Simulation summary

- Cd2Hg2ZnS5 [R3m, No. 160], +1.5% biaxial strain in the (0001) plane: Stillinger-Weber (force field) (remark: without LO-TO splitting) top optical phonon 439 cm⁻¹